Computed values

Compound	Space group	Method	Result
Na4IrO4	I4/m	r2SCAN	average net Bader charge per Na atom 0.86 e; average net Bader charge per Ir atom 1.29 e; average net Bader charge per O atom -1.19 e
Y2Rh9B6	P6/mmm	r2SCAN	shear modulus G 109 GPa; Young's modulus 281 GPa; Poisson ratio 0.29; crystal density 8.48 g/cm³; bulk modulus of elasticity 219 GPa; universal anisotropy 0.15
Sc5Al3C4	P4/mbm	r2SCAN	scandium 3d density of states at the Fermi energy per eV per scandium atom 0.42; aluminum 3p density of states at the Fermi energy per eV per aluminum atom 0.21; carbon 2p density of states at the Fermi energy per eV per carbon atom 0.084
hexagonal K3Nb8O21	P63/mcm, hexagonal	r2SCAN	niobium 4d density of states at the Fermi energy per eV per niobium atom 0.62; oxygen 2p density of states at the Fermi energy per eV per oxygen atom 0.026